Task: estimate the PET-MAD-S 1.6 (machine-learned potential) result for Zn2SSe (11-20) (No. 160) (7.8-Å-thick slab).
Answer: surface energy σ 0.46 J/m²

Q: What does PBEsol give for the (11-20) surface of MgZnO2 (P3m1) (8.2 Å film)?
A: The surface energy σ is 1.24 J/m².

Task: estimate the MACE-MPA-0 (machine-learned potential) result for the (0001) surface of LiFe6Ge4 (R-3m) (6.4 Å film).
Answer: surface energy σ 1.44 J/m²

Task: estimate the vdW-DF-cx result for FeCo2 (001) (No. 63) (4.1-Å-thick slab) (remark: doubtful: it includes the strain energy of another functional's geometry).
Answer: surface energy σ 2.87 J/m²

Q: What does PBEsol give for TaOs2Al (110) (No. 225) (4.4-Å-thick slab)?
A: The surface energy σ is 2.92 J/m².

Q: What does PET-OMAD-S+D3(BJ) (machine-learned potential) give for In2AlP2As (11-20) (No. 156) (6.1-Å-thick slab)?
A: The surface energy σ is 0.96 J/m².

Q: What does PBE give for InGaO3 (0001) (No. 148) (14.3-Å-thick slab)?
A: The surface energy σ is 1.01 J/m².

Task: estimate the PW91 result for PbSi2C3 (100) (No. 44) (4.9-Å-thick slab) (remark: doubtful: it includes the strain energy of another functional's geometry).
Answer: surface energy σ 1.93 J/m²

Q: What does r2SCAN give for Nb2CP MAX phase (11-20) (4.9-Å-thick slab)?
A: The surface energy σ is 2.44 J/m².

Task: estimate the PBE result for HfTiN2 (10-10) (No. 164) (10.5-Å-thick slab) (remark: doubtful: it includes the strain energy of another functional's geometry).
Answer: surface energy σ 1.62 J/m²

Task: estimate the PBE result for W2Mo3 (110) (No. 12) (12.6-Å-thick slab) (remark: doubtful: it includes the strain energy of another functional's geometry).
Answer: surface energy σ 3.36 J/m²

Task: estimate the SevenNet-l3i5 (machine-learned potential) result for SrAu2 (11-20) (No. 191) (12.0-Å-thick slab).
Answer: surface energy σ 0.55 J/m²

Q: What does optB88-vdW give for NiFe (11-20) (No. 187) (8.6-Å-thick slab) (remark: doubtful: it includes the strain energy of another functional's geometry)?
A: The surface energy σ is 2.68 J/m².

Task: estimate the PBE result for TiIrO4 (100) (No. 65) (12.8-Å-thick slab) (remark: doubtful: it includes the strain energy of another functional's geometry).
Answer: surface energy σ 1.22 J/m²

Q: What does PET-OMAD-S (machine-learned potential) give for InGaP2 (100) (No. 31) (8.0-Å-thick slab)?
A: The surface energy σ is 0.66 J/m².

Task: estimate the LDA result for Hg2SSe (110) (No. 26) (3.7-Å-thick slab) (remark: doubtful: it includes the strain energy of another functional's geometry).
Answer: surface energy σ 0.32 J/m²

Q: What does PBEsol give for Sr3P4 (010) (No. 43) (12.9-Å-thick slab)?
A: The surface energy σ is 0.60 J/m².

Q: What does r2SCAN give for Hg3Zn2CdS3Se3 (10-10) (No. 157) (6.2-Å-thick slab)?
A: The surface energy σ is 0.28 J/m².

Q: What does PET-MAD-S 1.6 (machine-learned potential) give for W2MoSi6 (001) (No. 21) (13.3-Å-thick slab)?
A: The surface energy σ is 1.87 J/m².

Q: What does MEAM (force field) give for CoPt (001) (No. 12) (13.3-Å-thick slab)?
A: The surface energy σ is 2.48 J/m².

Task: estimate the LDA result for the (11-20) surface of Cd2SSe (R-3m) (6.0 Å film) (remark: doubtful: it includes the strain energy of another functional's geometry).
Answer: surface energy σ 0.98 J/m²

Q: What does PBEsol give for ilmenite-type magnesium titanate (11-20) (7.6-Å-thick slab) (remark: doubtful: it includes the strain energy of another functional's geometry)?
A: The surface energy σ is 1.52 J/m².

Task: estimate the r2SCAN result for antifluorite potassium sulfide (111) (8.5-Å-thick slab).
Answer: surface energy σ 0.20 J/m²

Task: estimate the PBE result for the (001) surface plane of zabuyelite (lithium carbonate) (No. 15) (11.5-Å-thick slab).
Answer: surface energy σ 0.17 J/m²

Q: What does vdW-DF-cx give for Ga2AlAs2Sb (100) (No. 119) (6.3-Å-thick slab) (remark: doubtful: it includes the strain energy of another functional's geometry)?
A: The surface energy σ is 0.78 J/m².

Q: What does PBEsol give for Li4Cl3Br (010) (No. 12) (3.6-Å-thick slab)?
A: The surface energy σ is 0.25 J/m².

Task: estimate the PBEsol result for FeB-type hafnium monosilicide (100) (6.8-Å-thick slab).
Answer: surface energy σ 2.66 J/m²

Q: What does PBEsol give for tungsten mononitride (10-10) (No. 186) (10.0-Å-thick slab)?
A: The surface energy σ is 1.38 J/m².

Task: estimate the PBEsol result for the (010) surface of Ge2BiSbTe5 (Cm) (9.1 Å film).
Answer: surface energy σ 0.27 J/m²

Task: estimate the PBE+D3(BJ) result for Al3PAsSb (010) (No. 44) (8.2-Å-thick slab) (remark: doubtful: it includes the strain energy of another functional's geometry).
Answer: surface energy σ 0.88 J/m²

Q: What does r2SCAN give for RbO (100) (No. 71) (4.2-Å-thick slab)?
A: The surface energy σ is 0.40 J/m².

Q: What does PBE give for Hf2ZrCN2 (001) (No. 139) (6.9-Å-thick slab)?
A: The surface energy σ is 1.30 J/m².